Simulation summary

Q: What does PBEsol give for a (100) slab of tetragonal cerium nickel borocarbide (CeNi2B2C) [I4/mmm] (t_film = 3.6 Å)?
A: The work function φ is 4.13 eV.